DFT results

Task: estimate the PBE+D3(BJ) result for Ba2AuInCl8 (P4mm) (P = 1 GPa).
Answer: ΔV/V_0 -4.770 %

Q: What does AM05 give for NaO (P42/mmc)?
A: The formation energy per atom is -0.7 eV per atom.
In the lab, Na2O2 (P-62m) shows a formation enthalpy of -504.6 kJ/mol (298 K).

Task: estimate the LDA result for zinc-blende BP (F-43m).
Answer: bulk modulus B 175 GPa
In the lab, it shows a bulk modulus of 173 GPa.

Q: What does LDA give for ordered Mg0.2Hg0.4Zn0.4S (Imm2)?
A: The electron band mass is 0.12 m_e.

Task: estimate the r2SCAN result for ordered Ta0.5Nb0.5P (Cc).
Answer: calculated E_g 0.0 eV

Q: What does PBE+D3(BJ) give for ordered Cd0.5Hg0.5S0.5Te0.5 (P3m1)?
A: The bulk modulus B is 45 GPa.

Q: What does SevenNet-0 (machine-learned potential) give for CoHgPb4 (I422)?
A: The volume is 26 Å³ per atom.

Q: What does PBEsol give for CoPt3Si8 (Cmmm) (on the lattice of CoNi3Si8)?
A: The DOS within ~0.4 eV of E_F is 0.132 states/eV per atom.

Task: estimate the PET-OMAD-S (machine-learned potential) result for Ag6InSi (P4/mmm).
Answer: bulk modulus B 104 GPa

Q: What does HSE06 give for Ga2ScN3 (P63mc) (+2.4% uniaxial strain parallel to [11-20])?
A: The calculated E_g (direct) is 3.089 eV.

Q: What does PBE give for LiZnPS4 (I-4) (P = 2 GPa)?
A: The ΔV/V_0 is -5.804 %.

Q: What does PBE give for Lu4Mn5Fe3 (P63/mmc)?
A: The total magnetic moment per atom is 0.5 Bohr magnetons per atom.